Calculated properties

Al6CuNiPt2 (P3m1); DFT-r2SCAN; unit cell dimension a: 4.157 Å; length of lattice vector c: 10.08 Å
MgCd2STe2 (P3m1); DFT-HSE06; V/N: 31 Å³/atom
Bi2Sb4SeTe8 (Cm), 2D form, 2 layers; r2SCAN+D3(BJ); cleaving energy: 0.3 J/m²
rhombohedral BiFeO3 (R3c), Si substituting for Fe, 1 in 6; DFT-r2SCAN; unit cell dimension a: 5.549 Å; length of lattice vector c: 13.71 Å; mean distance between the dopant and its 6 nearest neighbours: 1.827 Å; volumetric strain based on volume per atom: -2.152 %
ordered MgS0.25Te0.75 (Pmm2); DFT-HSE06; calculated largest gap near EF: 2.627 eV; calculated energy separation between the highest filled and lowest empty states: 2.627 eV
ordered Ta0.6Nb0.4N (P-6m2), C on the N site (next to 6 Nb), 20% C; DFT-r2SCAN; unit cell dimension a: 2.962 Å; length of lattice vector c: 14.38 Å; mean distance between the dopant and its 6 nearest neighbours: 2.223 Å; volumetric strain based on volume per atom: 1.111 %
Al3V5(100) surface (I-4m2), 3.7 Å film; HSEsol; E_vac − EF: 4.1 eV
Cl6MnRbV(11-20) surface (P312), 9.5 Å film; DFT-PBEsol (remark: doubtful: the cells may differ in a second way, such as a distortion that only some of them made, so their differences needn't come from the stated change); IP: 5.4 eV
Cu2Pd2Sn (C2/m); DFT-r2SCAN; formation energy from the elements: -0.2 eV/atom
Ag7Sn (Fm-3m); DFT (LDA) (remark: doubtful); DOS near EF (about ±0.4 eV): 0.298 states/eV per atom
Ge47Se (C2); DFT (LDA); calculated largest gap near EF: 0.295 eV; calculated energy separation between the highest filled and lowest empty states: 0.000 eV
AlPd5Zn4(110) surface (P4/mmm), 8.6 Å film; DFT-r2SCAN; mean NN distance: 2.576 Å; geometric slab thickness excluding atomic radii: 6.693 Å; shortest interatomic distance: 2.512 Å